[r2SCAN on HSE06 geometries] diamond cubic Si in Fd-3m, Al on Si's site next to interstitial Co, charge 0, spin 1, about C3v symmetry, nucleus: Co with 1 Al at 2.42 Å and 9 Si at 2.47 to 2.77 Å, part of the defect and with the most spin (remark: transition-metal guests' couplings missed their lab check; the orbital term is left out, and may be large; in a test radical the isotropic part was over 25% off the all-electron value): A_iso(⁵⁹Co) = -95.6 MHz, ⁵⁹Co anisotropic HFCC T (A∥ = a_iso + 2T) = 6.24 MHz
[r2SCAN on HSE06 geometries] ZnO (zinc oxide), cobalt-on-zinc substitution (CoZn), charge 0, spin 3/2, about C3v symmetry, nucleus: Co with 4 O at 1.97 to 1.99 Å, part of the defect and with the most spin (remark: transition-metal guests' couplings missed their lab check; the orbital term is left out, and may be large; in a test radical the isotropic part was over 25% off the all-electron value): A_iso(⁵⁹Co) = -125 MHz, ⁵⁹Co anisotropic HFCC T (A∥ = a_iso + 2T) = -3.31 MHz
[HSE06] InGaZnO4 (IGZO) in P2/m, No. 10, cobalt-on-gallium substitution (CoGa), Ga and Zn ordered in rows, charge +1, spin 3/2, about Cs symmetry, nucleus: Co with 5 O at 1.84 to 1.96 Å, part of the defect and with the most spin (remark: transition-metal guests' couplings missed their lab check; the ground state is unsure; the orbital term is left out, and may be large): A_iso(⁵⁹Co) = -140 MHz, ⁵⁹Co anisotropic HFCC T (A∥ = a_iso + 2T) = 77.3 MHz